DFT results

Within PBEsol, 2H-niobium diselenide (#194) is found to have a mean density of states in a window of roughly ±0.2 eV centred on E_F of 0.945 states/eV per atom. Within LDA+SOC, HfNbN2 (#194) (remark: doubtful) is found to have a mean density of states in a window of roughly ±0.2 eV centred on E_F of 0.474 states/eV per atom. Al2Ni3As (#166) was studied in LDA (remark: doubtful: the average over energy may be far from the value at the Fermi level itself, and can even change the other way), where its mean density of states in a window of roughly ±0.2 eV centred on E_F equals 0.433 states/eV per atom. Sc3ZnAl2 (#123) (biaxially strained by +1.5% in the (110) plane) was studied in SCAN+rVV10, where its mean density of states in a window of roughly ±0.2 eV centred on E_F equals 0.513 states/eV per atom, its strain-induced change in total energy equals 3.597 meV per atom and its average in-plane stress (tensile positive) equals 2.570 GPa. Within PBEsol+SOC, Ta2W2Ir (#139) is found to have a mean density of states in a window of roughly ±0.2 eV centred on E_F of 0.736 states/eV per atom. La2InGa3Al4 (Amm2) (-1.6% uniaxial strain along [001]) was studied in r²SCAN, where its mean density of states in a window of roughly ±0.2 eV centred on E_F equals 0.491 states/eV per atom, its strain-induced change in total energy equals 1.231 meV per atom and its uniaxial tensile stress (negative in compression) equals -1.114 GPa. NiPtAl2 (#119) was studied in vdW-DF3-opt1, where its mean density of states in a window of roughly ±0.2 eV centred on E_F equals 0.236 states/eV per atom and its avg. Fermi velocity v_F equals 7.842 10⁵ m/s. NiSi (I41/amd) was studied in HSE06, where its mean density of states in a window of roughly ±0.2 eV centred on E_F equals 0.344 states/eV per atom and its avg. Fermi velocity v_F equals 5.339 10⁵ m/s. PtAg2Cu (Cmmm) was studied in HSE06, where its mean density of states in a window of roughly ±0.2 eV centred on E_F equals 0.256 states/eV per atom, its avg. Fermi velocity v_F equals 9.981 10⁵ m/s, its arithmetic mean of the Voigt and Reuss shear moduli equals 43.23 GPa, its VRH-averaged elastic modulus E equals 117.0 GPa, its ν_VRH equals 0.354 and its polycrystalline longitudinal sound velocity equals 3.897 km/s. Within HSE06, MgHf2C (#160) is found to have a mean density of states in a window of roughly ±0.2 eV centred on E_F of 0.457 states/eV per atom and an avg. Fermi velocity v_F of 4.530 10⁵ m/s. Within OFR2, SrAlO3 (#221) (+3% shear, axes [110] and [001]) is found to have a mean density of states in a window of roughly ±0.2 eV centred on E_F of 0.733 states/eV per atom, a strain-induced change in total energy of 2.214 meV per atom and a tangential stress of 2.254 GPa. Within PBEsol+SOC, ErScO2 (R-3m) is found to have a mean density of states in a window of roughly ±0.2 eV centred on E_F of 1.361 states/eV per atom, a highest spin moment of any atom of 2.516 μB and a maximum on-site orbital magnetic moment (absolute value) of 4.049 μB.